DFT results

When Hf2ZrC3 in Immm is calculated with DFT (PBEsol), the energy of formation is -1.0 eV per atom.

When a 2D slab of rhombohedral BiSbSe₂Te in R3m (1 monolayer) is calculated with PBEsol+D3(BJ), the energy of formation is -0.1 eV per atom.

When Mg6SSe2Te3 in Cm is calculated with PBE+D3(BJ), the energy of formation is -1.0 eV per atom.

When titanium dioxide(B) is calculated with DFT (PBE), the energy of formation is -3.1 eV per atom. Measurements on TiO2 (rutile, P42/mnm) find a formation enthalpy of -944 kJ/mol (298 K).

We ran MACE-MPA-0+D3(BJ) (machine-learned potential) on orthorhombic ZrGeSi₄O₁₂ in C222 and found that its energy of formation is -2.8 eV per atom.

When orthorhombic CoNi₄Al₅ in Cmmm is calculated with DFT (PBEsol), the energy of formation is -0.7 eV per atom.

We ran rev-vdW-DF2 on tetragonal Cr₂SeTe in P4mm and found that its energy of formation is -0.1 eV per atom.

When tetragonal SrCu₂Sb₂ in P4/nmm is calculated with optB88-vdW (remark: doubtful: it includes the strain energy of another functional's geometry), the energy of formation is -0.4 eV per atom.

We ran DFT-LDA on TaVMo8Ge3Si3 in C2 (remark: doubtful: it includes the strain energy of another functional's geometry) and found that its energy of formation is -0.3 eV per atom.

When monoclinic BaC₂N₂S₂ in C2/c is calculated with DFT-LDA (remark: doubtful: it includes the strain energy of another functional's geometry), the energy of formation is -0.5 eV per atom.

We ran MACE-MPA-0+D3(BJ) (machine-learned potential) on trigonal Ga₃ScAl₂N₆ in P31m and found that its energy of formation is -1.1 eV per atom.

We ran PET-OMat-S+D3(BJ) (machine-learned potential) on hexagonal SrAgAs in P6₃/mmc and found that its energy of formation is -0.8 eV per atom.